First-principles data

an adatom of Al on free-standing monolayer InSe; rev-vdW-DF2 (remark: a shallow level, mostly set by the cell's size; depends on the cell's size; the same atoms are lower as another defect; such values missed their lab check); (+1/0) charge transition level above the VBM 1.13 eV; (+1/0) charge transition level below the CBM 0.33 eV; (+1/0) transition level referenced to vacuum -5.03 eV
O at an interstitial site in amorphous In-Zn oxide (In:Zn = 1:3 at. ratio), at a site where it rests at charge 0 as a peroxide ion, with O bonded to Zn at 2.12 Å, In at 2.16 Å, and O bonded to Zn at 1.99 Å, Zn at 2.04 Å, Zn at 2.13 Å; r2SCAN meta-GGA (remark: a learned potential made the glass; not checked against measurements, and a related check on crystals missed; one site in one model); (0/-2) charge transition level above the VBM 0.42 eV
α-quartz SiO<sub>2</sub>, (Sn<sub>Si</sub> + V<sub>O</sub>) complex, total magnetic moment 1 μB for q = +1 and 0 μB for q = 0; r2SCAN meta-GGA (remark: one charge is never the lowest (negative U); this method missed its lab check); (+1/0) charge transition level above the VBM 1.04 eV; (+1/0) charge transition level below the CBM 5.56 eV
rutile GeO<sub>2</sub> (P4<sub>2</sub>/mnm), (As<sub>Ge</sub> + V<sub>Ge</sub>) complex, lowest-energy configuration for each charge state; HSEsol (remark: not checked against measurements); (-2/-3) charge transition level above the VBM 1.71 eV; rate of change with pressure of E<sub>T</sub> − E<sub>V</sub> for the (-2/-3) level 9 meV/GPa; d(E<sub>C</sub> − E<sub>T</sub>)/dp, -2/-3 level 43 meV/GPa
HfZrO<sub>4</sub> (Pc), Co<sub>Hf</sub> defect, total magnetic moment 3 μB for q = -2 and 2 μB for q = -3; HISS (remark: the host itself traps this carrier about as well; this method missed its lab check); (-2/-3) charge transition level above the VBM 6.28 eV; (-2/-3) charge transition level below the CBM 0.22 eV
W adatom adsorbed above the outer S atomic plane of free-standing monolayer Janus 2H-WSSe; r²SCAN+rVV10 + SOC (remark: the same atoms are lower as another defect; such values missed their lab check); (+1/0) charge transition level above the VBM 0.19 eV; (+1/0) charge transition level below the CBM 1.39 eV; (+1/0) transition level referenced to vacuum -5.24 eV; (0/-1) charge transition level above the VBM 1.41 eV; (0/-1) charge transition level below the CBM 0.17 eV; (0/-1) transition level referenced to vacuum -4.02 eV
Mn_W in free-standing monolayer 2H-WSe<sub>2</sub>; rev-vdW-DF2 (remark: its spin or shape changed in this method; such values missed their lab check); (+1/0) charge transition level above the VBM 0.43 eV; (+1/0) charge transition level below the CBM 1.17 eV; (+1/0) transition level referenced to vacuum -4.88 eV; (0/-1) charge transition level above the VBM 1.30 eV; (0/-1) charge transition level below the CBM 0.30 eV; (0/-1) transition level referenced to vacuum -4.02 eV
an adatom of Y on free-standing monolayer 1T-SnS2; rev-vdW-DF2 (remark: depends on the cell's size; such values missed their lab check); (0/-1) charge transition level above the VBM 2.34 eV; (0/-1) charge transition level below the CBM -0.86 eV; (0/-1) transition level referenced to vacuum -4.60 eV
substitutional Cr on the Mo site next to S vacancy in freestanding 2H-MoS<sub>2</sub> monolayer; rev-vdW-DF2 (remark: such values missed their lab check); (-1/-2) charge transition level above the VBM 2.56 eV; (-1/-2) charge transition level below the CBM -0.83 eV; (-1/-2) transition level referenced to vacuum -3.60 eV
cubic GaAs, V<sub>Ga</sub> defect, lowest-energy configuration for each charge state; HSE06 hybrid DFT; (-1/-2) charge transition level above the VBM 0.49 eV; rate of change with pressure of E<sub>T</sub> − E<sub>V</sub> for the (-1/-2) level -9 meV/GPa; d(E<sub>C</sub> − E<sub>T</sub>)/dp, -1/-2 level 126 meV/GPa
alpha-TeO<sub>2</sub> (P4<sub>1</sub>2<sub>1</sub>2), Cu<sub>i</sub> defect; r²SCAN with HSE06 band edges (remark: a lower state may be missing; less sure for a partly filled d or f shell; the host's gap may be too narrow); (+2/+1) charge transition level above the VBM 1.53 eV; (+2/+1) charge transition level below the CBM 2.64 eV; (+1/-1) charge transition level above the VBM 2.92 eV; (+1/-1) charge transition level below the CBM 1.25 eV
antimony ad-atom on a free-standing GaS sheet one layer thick; r²SCAN+rVV10 + SOC (remark: such values missed their lab check); (+2/+1) charge transition level above the VBM -0.80 eV; (+2/+1) charge transition level below the CBM 3.61 eV; (+2/+1) transition level referenced to vacuum -7.29 eV; (+1/0) charge transition level above the VBM 1.04 eV; (+1/0) charge transition level below the CBM 1.76 eV; (+1/0) transition level referenced to vacuum -5.45 eV